Calculated properties

Crystal, Symmetry, Theory, Remark, Formation energy [eV/atom]
CoCuSb, #216, PET-OMat-S (machine-learned potential), -, 0.27
InBN2, #187, PET-OMat-S (machine-learned potential), doubtful: it includes the strain energy of another functional's geometry, 1.16
Y2CoMoO6, R-3, WC, not the ground state; doubtful: it includes the strain energy of another functional's geometry, -2.55
Au3Al, #139, PBEsol, -, -0.26
Mg3Al2O6, R3m, HSE06, doubtful: it includes the strain energy of another functional's geometry, -2.88
K3NaCr2F12, P-4m2, PBE+U, -, -2.93
BaSrTl4Te4, #10, HSE06, doubtful: it includes the strain energy of another functional's geometry, -0.99
Sc2MnAuC, #123, PET-OMat-S (machine-learned potential), not the ground state, -0.57